DFT results

Formula, Space group, Case, Method, "Closest carbon–tellurium distance, charge state +4 [Å]", "Closest carbon–tellurium distance, charge state +3 [Å]", "Closest carbon–tellurium distance, charge state +2 [Å]", "Closest carbon–tellurium distance, charge state -2 [Å]"
rhombohedral Bi2Te3, R-3m, interstitial C, HSE06, 2.18, 2.08, 2.15, 2.11